First-principles data

## Ge on Si's site near the interface of amorphous SiO2 on amorphous InGaZnO4, 2.4 Å into the amorphous SiO2 from interface 2, at a site bonded to 4 O
TASK results
remark: one site in one model; shallow levels aren't counted
most stable charge state over the full EF range of the a-InGaZnO4 bandgap: 0.00 e